Crystal; Space group; System; Theory; Remark; Highest Γ-point phonon frequency [cm⁻¹]
Ga2AlSb2P; Imm2; -; PET-MAD-S 1.6 (machine-learned potential); without LO-TO splitting; 378
CoCuSn6; R-3; -; r2SCAN meta-GGA; without LO-TO splitting; 241
KNa2AgO2; I4/mmm; -; DFT (PBEsol); without LO-TO splitting; 534
ordered Sn0.25Ge0.5Si0.25O2; Cmmm; -; MACE-MPA-0 (machine-learned potential); without LO-TO splitting; 817
Hf5C4P; Immm; -; DFT (PBEsol); without LO-TO splitting; 623
Lu3NbO7; Pnma; lattice fixed to that of La3NbO7; DFT (PBEsol); without LO-TO splitting; 843
C3NH5Br; -; two-dimensional crystal; r2SCAN meta-GGA; without LO-TO splitting; 3193
Cs2CdGeO4; I-4; -; DFT (PBEsol); without LO-TO splitting; 734
PtAl4Ge; P4/mmm; -; PET-OMat-S (machine-learned potential); without LO-TO splitting; 299
ordered In0.2Ga0.6Al0.2Sb; Cm; -; PET-MAD-S 1.6 (machine-learned potential); without LO-TO splitting; 316
MgCu2TiTe4; I-42m; -; PET-OMat-S+D3(BJ) (machine-learned potential); without LO-TO splitting; 291
HgCd2S2Se; R3m; -; Stillinger-Weber (force field); without LO-TO splitting; 369